Simulation summary

Q: What does transition-state theory on HSE06-D3(BJ)//r²SCAN+rVV10 give for acetylacetone (enol) adsorbed on Cu2O(100) with 5.6 bridging OH per nm² (a model of copper's native oxide) (1.43 nm² cell) (remark: not checked against measurements)?
A: The Arrhenius activation energy of molecular desorption (250 °C) is 0.81 eV, the log10 of the rate constant of molecular desorption in s⁻¹ (150 °C) is 8.1, the log10 of the rate constant of molecular desorption in s⁻¹ (250 °C) is 10.0, the log10 of the rate constant of molecular desorption in s⁻¹ (350 °C) is 11.2 and the log10 of the rate constant of molecular desorption in s⁻¹ (450 °C) is 12.1.

Q: What does RPBE + Boltzmann transport with electron-phonon scattering give for Li2PtIn (F-43m) (remark: the same calculation in r2SCAN missed its lab check)?
A: The phonon-limited resistivity at 295 K is 10.5 μΩ cm and the electron mean free path at 295 K, as ρλ over the phonon-limited resistivity is 9.39 nm.

Q: What does r²SCAN ΔSCF on r²SCAN+rVV10 geometries give for a C atom (bonded to 3 H and Hf; one of 2 alike) of intact adsorbed HfCp2Me2 on pristine ruthenium (0001) substrate (coverage 0.99 per nm²) (remark: its lab check passed, but had no case like this; at best metastable, as a reacted form is lower; the hole is probably overscreened in this small cell; a charge-transfer final state, so the main line may lie higher)?
A: The core-level C 1s binding energy (from the Fermi level, calibrated to one measured line) is 283.61 eV.

Task: estimate the rev-vdW-DF2//r²SCAN+rVV10 result for SF₆ on 1 ML H-capped Si(111) (one H atop each top Si) (coverage 0.87 per nm², intact) (remark: not checked against measurements).
Answer: adsorption energy (negative if bound) -0.15 eV

Q: What does transition-state theory on rev-vdW-DF2//r²SCAN+rVV10 give for the reaction [C4H3N]H* + MoCl5 → [C4H3N]MoCl4* + HCl at a full inhibitor layer of pyrrole (bound by pyrrole → C4H4N* + ½ H2; 4.7 per nm²) on clean (110) surface of tungsten (1.48 nm² cell, gas at 10 Pa) (remark: not checked against measurements; each molecule is taken to wait as the bound ion; the separated products may be too high; with estimated vibrations)?
A: The Arrhenius activation energy of desorption of the gaseous product (400 °C) is 0.46 eV and the log10 of the rate constant of desorption of the gaseous product in s⁻¹ (400 °C) is 12.6.

Q: What does HSE06+rVV10 on r²SCAN+rVV10 geometries give for lone nickel adatom on suspended monolayer 1H-WSe₂ with one W vacancy and its entire first Se coordination shell of six atoms also vacant (remark: the same calculation in r2SCAN+rVV10 missed its lab check; the empty opening is metastable)?
A: The binding energy (at its deepest site, against the free atom, positive if bound) is 4.55 eV and the energy relative to an adatom on the pristine sheet (at its deepest site) is -2.77 eV.

Q: What does DD-r²SCAN give for Se on the N site in beta-Si₃N₄ (P6₃/m) (on the N site with 3 Si neighbours at a mean 1.74 Å, net spin 1 μB at charge -2 and 0 μB at charge -3) (remark: it has rearranged away from the named sites; one charge is never the lowest (negative U); such values missed their lab check)?
A: The vertical emission energy if radiative (electron capture at charge -2) is 0.70 eV, the vertical photoionization energy (electron release from charge -3) is 3.31 eV, the vertical emission energy if radiative (hole capture at charge -3) is 3.64 eV and the vertical photoionization energy (hole release from charge -2) is 6.25 eV.

Q: What does optB88-vdW//rev-vdW-DF2 give for dissociation of adsorbed AlH₂(CH₃O) into AlH(CH₃O)* and H* on Al-terminated Al₃Ta(110) (remark: this method puts whole depositions too far uphill)?
A: The reaction energy (each species adsorbed separately) is 0.68 eV.

Q: What does HISS give for Na in an interstitial position in α-quartz SiO₂ (net spin 1 μB at charge 0 and 0 μB at charge -1, in a metastable form at charge 0) (remark: one charge is never the lowest (negative U); from an extrapolated curve; such barriers missed their lab check, and real ones can be far lower)?
A: The classical capture barrier from the configuration-coordinate curves (hole capture at charge -1) is 2.15 eV.

Q: What does RPBE on r²SCAN geometries give for Mo_Rh at the (111) CTB in Rh (Fm3̄m) (remark: not checked against measurements)?
A: The segregation energy (on the site nearest the fault plane, negative if bound) is -0.065 eV and the segregation energy (on the lowest site near the fault, negative if bound) is -0.085 eV.

Task: estimate the ωB97M-V//ωB97X-D3(BJ) result for the gas-phase dissociation SbH⁺ → Sb⁺ + H (remark: not checked against measurements; an atom's spin-orbit lowering may be too small).
Answer: dissociation energy at 0 K 2.53 eV

Q: What does HSE06 give for B on N's site in wurtzite InN (P63mc) (remark: this method missed its lab check)?
A: The highest stable charge is 2 e and the lowest stable charge is 0.00 e.